Computed values

r2SCAN + T-matrix and Boltzmann transport run on zinc-blende GaP, zirconium atom occupying a gallium lattice site, defect charge +1, concentration 1e20 cm⁻³, carrier-phonon scattering not included (remark: this method missed its lab check on dopants that give free carriers) finished: mean inverse phonon lifetime at 0.5 THz from the defect mass difference alone = 0.00088 ns⁻¹, mean inverse phonon lifetime at 1 THz from the defect mass difference alone = 0.017 ns⁻¹, mean inverse phonon lifetime at 1.5 THz from the defect mass difference alone = 0.12 ns⁻¹, mean inverse phonon lifetime at 2 THz from the defect mass difference alone = 0.66 ns⁻¹, mean inverse phonon lifetime at 3 THz from the defect mass difference alone = 9.6 ns⁻¹
PBEsol (partly with r2SCAN force constants) + T-matrix and Boltzmann transport run on B4 ZnO, lithium atom occupying a zinc lattice site, defect charge -1, concentration 1e20 cm⁻³, carrier-phonon scattering not included (remark: the same calculation in r2SCAN missed its lab check on dopants that give free carriers; the longest shear waves are probably too slow) finished: mean inverse phonon lifetime at 0.5 THz from the defect mass difference alone = 0.0097 ns⁻¹, mean inverse phonon lifetime at 1 THz from the defect mass difference alone = 0.14 ns⁻¹
PBEsol (partly with r2SCAN force constants) + T-matrix and Boltzmann transport run on monoclinic Ga2O3, nickel atom occupying a gallium lattice site, octahedral Ga site, charge -1, 2 unpaired electrons, no free-carrier scattering, 1e20 defects/cm³ (remark: the same calculation in r2SCAN missed its lab check on dopants that give free carriers; leaves out scattering by the defect's spin or reorientation) finished: mean inverse phonon lifetime at 1.5 THz from the defect mass difference alone = 0.012 ns⁻¹, mean inverse phonon lifetime at 2 THz from the defect mass difference alone = 0.048 ns⁻¹, mean inverse phonon lifetime at 3 THz from the defect mass difference alone = 0.22 ns⁻¹, mean inverse phonon lifetime at 4 THz from the defect mass difference alone = 1.8 ns⁻¹, mean inverse phonon lifetime at 6 THz from the defect mass difference alone = 2.1 ns⁻¹
r2SCAN + T-matrix and Boltzmann transport run on ZnInGaO4 in R3m, arsenic atom occupying an indium lattice site, modeled as ordered, q = +2 defects at 1E20/cm³, no phonon scattering by electrons or holes (remark: this method missed its lab check on dopants that give free carriers; the real, disordered material conducts heat much less well) finished: mean inverse phonon lifetime at 0.5 THz from the defect mass difference alone = 0.0018 ns⁻¹, mean inverse phonon lifetime at 1 THz from the defect mass difference alone = 0.028 ns⁻¹, mean inverse phonon lifetime at 1.5 THz from the defect mass difference alone = 0.15 ns⁻¹, mean inverse phonon lifetime at 2 THz from the defect mass difference alone = 0.40 ns⁻¹, mean inverse phonon lifetime at 3 THz from the defect mass difference alone = 11 ns⁻¹, mean inverse phonon lifetime at 4 THz from the defect mass difference alone = 9.1 ns⁻¹
PBEsol (partly with r2SCAN force constants) + T-matrix and Boltzmann transport run on α-Al2O3 in R-3c, nickel atom occupying an aluminum lattice site, defect conc. 1E20/cm3, q = -1, 2 unpaired e⁻, excl. free-carrier scattering (remark: the same calculation in r2SCAN missed its lab check on dopants that give free carriers; leaves out scattering by the defect's spin or reorientation) finished: mean inverse phonon lifetime at 2 THz from the defect mass difference alone = 0.12 ns⁻¹, mean inverse phonon lifetime at 3 THz from the defect mass difference alone = 0.80 ns⁻¹, mean inverse phonon lifetime at 4 THz from the defect mass difference alone = 3.7 ns⁻¹, mean inverse phonon lifetime at 6 THz from the defect mass difference alone = 64 ns⁻¹, mean inverse phonon lifetime at 8 THz from the defect mass difference alone = 70 ns⁻¹, mean inverse phonon lifetime at 12 THz from the defect mass difference alone = 31 ns⁻¹
PBEsol (partly with r2SCAN force constants) + T-matrix and Boltzmann transport run on diamond-cubic Ge in Fd-3m, Ca on Ge's site, charge -2, Ca relaxed off the site, like an interstitial beside a vacancy, no free-carrier scattering, 1e20 defects/cm³ (remark: the same calculation in r2SCAN missed its lab check on dopants that give free carriers; from a small supercell, whose images affect the defect strongly; the host's gap nearly or wholly closes in this functional; rough, as an atom is too loosely held to be harmonic; sensitive to a small gap between the defect's levels) finished: mean inverse phonon lifetime at 0.5 THz from the defect mass difference alone = 0.0028 ns⁻¹, mean inverse phonon lifetime at 1 THz from the defect mass difference alone = 0.049 ns⁻¹, mean inverse phonon lifetime at 1.5 THz from the defect mass difference alone = 0.37 ns⁻¹, mean inverse phonon lifetime at 2 THz from the defect mass difference alone = 2.6 ns⁻¹, mean inverse phonon lifetime at 3 THz from the defect mass difference alone = 9.8 ns⁻¹, mean inverse phonon lifetime at 4 THz from the defect mass difference alone = 2.0 ns⁻¹
r2SCAN + T-matrix and Boltzmann transport run on diamond cubic Si in Fd-3m, palladium on a lattice site, with 1 × 10²⁰ cm⁻³ of charge-neutral defects (remark: this method missed its lab check; rough, as its electronic state depends on the k-points; rough, as an atom is too loosely held to be harmonic) finished: mean inverse phonon lifetime at 1 THz from the defect mass difference alone = 0.24 ns⁻¹, mean inverse phonon lifetime at 1.5 THz from the defect mass difference alone = 1.6 ns⁻¹, mean inverse phonon lifetime at 2 THz from the defect mass difference alone = 8.0 ns⁻¹, mean inverse phonon lifetime at 3 THz from the defect mass difference alone = 230 ns⁻¹, mean inverse phonon lifetime at 4 THz from the defect mass difference alone = 93 ns⁻¹, mean inverse phonon lifetime at 6 THz from the defect mass difference alone = 57 ns⁻¹
HSE06 (partly with r2SCAN force constants) + T-matrix and Boltzmann transport run on monoclinic HfO2, aluminum atom occupying a hafnium lattice site, defect charge -1, concentration 1e20 cm⁻³, carrier-phonon scattering not included (remark: the same calculation in r2SCAN missed its lab check on dopants that give free carriers; the host's anharmonic force constants fit less well than usual) finished: mean inverse phonon lifetime at 1.5 THz from the defect mass difference alone = 0.71 ns⁻¹, mean inverse phonon lifetime at 2 THz from the defect mass difference alone = 2.2 ns⁻¹, mean inverse phonon lifetime at 3 THz from the defect mass difference alone = 13 ns⁻¹, mean inverse phonon lifetime at 4 THz from the defect mass difference alone = 37 ns⁻¹, mean inverse phonon lifetime at 6 THz from the defect mass difference alone = 51 ns⁻¹, mean inverse phonon lifetime at 8 THz from the defect mass difference alone = 20 ns⁻¹
PBEsol (partly with r2SCAN force constants) + T-matrix and Boltzmann transport run on wurtzite AlN in P63mc, As on Al's site, charge -2, As relaxed off the site, no free-carrier scattering, 1e20 defects/cm³ (remark: the same calculation in r2SCAN missed its lab check on dopants that give free carriers; from a small supercell, whose images affect the defect strongly) finished: mean inverse phonon lifetime at 2 THz from the defect mass difference alone = 0.51 ns⁻¹, mean inverse phonon lifetime at 3 THz from the defect mass difference alone = 3.6 ns⁻¹, mean inverse phonon lifetime at 4 THz from the defect mass difference alone = 20 ns⁻¹, mean inverse phonon lifetime at 6 THz from the defect mass difference alone = 150 ns⁻¹, mean inverse phonon lifetime at 8 THz from the defect mass difference alone = 60 ns⁻¹, mean inverse phonon lifetime at 12 THz from the defect mass difference alone = 51 ns⁻¹
r2SCAN + T-matrix and Boltzmann transport run on wurtzite InN in P63mc, P on In's site, charge +2, no free-carrier scattering, 1e20 defects/cm³ (remark: this method missed its lab check on dopants that give free carriers) finished: mean inverse phonon lifetime at 0.5 THz from the defect mass difference alone = 0.010 ns⁻¹, mean inverse phonon lifetime at 1 THz from the defect mass difference alone = 0.16 ns⁻¹, mean inverse phonon lifetime at 1.5 THz from the defect mass difference alone = 0.74 ns⁻¹, mean inverse phonon lifetime at 2 THz from the defect mass difference alone = 2.2 ns⁻¹, mean inverse phonon lifetime at 3 THz from the defect mass difference alone = 18 ns⁻¹, mean inverse phonon lifetime at 4 THz from the defect mass difference alone = 46 ns⁻¹
HSE06 (partly with r2SCAN force constants) + T-matrix and Boltzmann transport run on BN in F-43m, La on B's site, neutral, 1e20 defects/cm³ (remark: the same calculation in r2SCAN missed its lab check; from a small supercell, whose images affect the defect strongly) finished: mean inverse phonon lifetime at 3 THz from the defect mass difference alone = 3.8 ns⁻¹, mean inverse phonon lifetime at 4 THz from the defect mass difference alone = 21 ns⁻¹, mean inverse phonon lifetime at 6 THz from the defect mass difference alone = 990 ns⁻¹, mean inverse phonon lifetime at 8 THz from the defect mass difference alone = 200 ns⁻¹, mean inverse phonon lifetime at 12 THz from the defect mass difference alone = 64 ns⁻¹, mean inverse phonon lifetime at 16 THz from the defect mass difference alone = 57 ns⁻¹
HSE06 (partly with r2SCAN force constants) + T-matrix and Boltzmann transport run on cubic ZnTe, cadmium atom occupying a zinc lattice site, with 1 × 10²⁰ cm⁻³ of charge-neutral defects (remark: the same calculation in r2SCAN missed its lab check; a lower structure may have been missed; this charge state may not be the stable one) finished: mean inverse phonon lifetime at 0.5 THz from the defect mass difference alone = 0.014 ns⁻¹, mean inverse phonon lifetime at 1 THz from the defect mass difference alone = 0.53 ns⁻¹, mean inverse phonon lifetime at 1.5 THz from the defect mass difference alone = 9.8 ns⁻¹, mean inverse phonon lifetime at 2 THz from the defect mass difference alone = 7.1 ns⁻¹